{"compound": "Ca", "space_group": "P63/mmc", "method": "anisotropic Eliashberg theory in PBEsol", "Tc obtained by solving the anisotropic Eliashberg equations [K]": 0.0}
{"compound": "rock-salt YS", "space_group": "Fm-3m", "method": "anisotropic Eliashberg theory in PBEsol", "Tc obtained by solving the anisotropic Eliashberg equations [K]": 2.9, "expt.": "superconducting temperature 1.9 K (NaCl type, 10% vacancies)"}